DFT results

formula; symmetry; theory; remark; result
CoPbF6 (cobalt lead fluoride); R-3; PET-OMat-S (machine-learned potential); -; "shear modulus (Hill average) 18.64 GPa; Young's modulus (Hill average) 41.27 GPa; elastic constant C11 36.80 GPa; elastic constant C12 -7.76 GPa; elastic constant C13 18.59 GPa; elastic constant C33 56.47 GPa"
ZrAl7 intermetallic; Fm-3m; GGA-PBEsol; -; "shear modulus (Hill average) 39.02 GPa; Young's modulus (Hill average) 102.5 GPa; elastic constant C11 136.9 GPa; elastic constant C12 69.05 GPa; elastic constant C44 42.83 GPa; Poisson's ratio (Hill average) 0.314"
TiBiTe2 (titanium bismuth telluride); P-6m2; PET-OMat-S (machine-learned potential); -; "shear modulus (Hill average) 23.60 GPa; Young's modulus (Hill average) 60.44 GPa; elastic constant C11 64.58 GPa; elastic constant C12 28.37 GPa; elastic constant C13 21.82 GPa; elastic constant C33 166.5 GPa"
Sb2Te2SeS; P-1; PET-OMAD-S+D3(BJ) (machine-learned potential); -; "shear modulus (Hill average) 14.42 GPa; Young's modulus (Hill average) 38.61 GPa; highest zone-centre vibration of the computed cell 286.5 cm⁻¹; Poisson's ratio (Hill average) 0.339; longitudinal speed of sound in a polycrystal 3.015 km/s; transverse speed of sound in a polycrystal 1.488 km/s"
Pd5Co intermetallic; P4/mmm; PET-OMat-S (machine-learned potential); not the ground state; "shear modulus (Hill average) 57.14 GPa; Young's modulus (Hill average) 152.7 GPa; elastic constant C11 262.2 GPa; elastic constant C12 79.90 GPa; elastic constant C13 130.1 GPa; elastic constant C33 197.5 GPa"
AgZn3InO5; P1; r²SCAN; -; "shear modulus (Hill average) 26.87 GPa; Young's modulus (Hill average) 75.27 GPa; Poisson's ratio (Hill average) 0.401; longitudinal speed of sound in a polycrystal 5.120 km/s; transverse speed of sound in a polycrystal 2.082 km/s"
ScIn2AlN4 (scandium indium aluminum nitride); Cmmm; SevenNet-0 (machine-learned potential); -; "shear modulus (Hill average) 79.42 GPa; Young's modulus (Hill average) 209.2 GPa; Poisson's ratio (Hill average) 0.317; longitudinal speed of sound in a polycrystal 6.833 km/s; transverse speed of sound in a polycrystal 3.537 km/s; elastic Debye temperature 519.4 K"
As1 In6 P2 Sb3; P3m1; SevenNet-l3i5 (machine-learned potential); -; "shear modulus (Hill average) 18.00 GPa; Young's modulus (Hill average) 47.08 GPa; elastic constant C11 64.67 GPa; elastic constant C12 27.98 GPa; elastic constant C13 25.32 GPa; elastic constant C33 81.48 GPa"
Mg2HgGe (magnesium mercury germanide); Fm-3m; BLYP; -; "shear modulus (Hill average) 21.84 GPa; Young's modulus (Hill average) 56.75 GPa; elastic constant C11 92.58 GPa; elastic constant C12 24.28 GPa; elastic constant C44 16.07 GPa; Poisson's ratio (Hill average) 0.299"
HfCu2Zn; Fm-3m; PET-OMAD-S (machine-learned potential); -; "shear modulus (Hill average) 36.08 GPa; Young's modulus (Hill average) 99.27 GPa; elastic constant C11 157.7 GPa; elastic constant C12 121.0 GPa; elastic constant C44 56.58 GPa; Poisson's ratio (Hill average) 0.376"
Br1 Cl1 P2 Sr4; P2/m; PET-OMAD-S+D3(BJ) (machine-learned potential); -; "shear modulus (Hill average) 23.42 GPa; Young's modulus (Hill average) 57.99 GPa; Poisson's ratio (Hill average) 0.238; longitudinal speed of sound in a polycrystal 4.198 km/s; transverse speed of sound in a polycrystal 2.462 km/s; elastic Debye temperature 266.5 K"
LuAlO3 (lutetium aluminum oxide); P2_1/m; GGA-PBEsol; -; "shear modulus (Hill average) 65.36 GPa; Young's modulus (Hill average) 171.3 GPa; Poisson's ratio (Hill average) 0.310; longitudinal speed of sound in a polycrystal 6.080 km/s; transverse speed of sound in a polycrystal 3.189 km/s"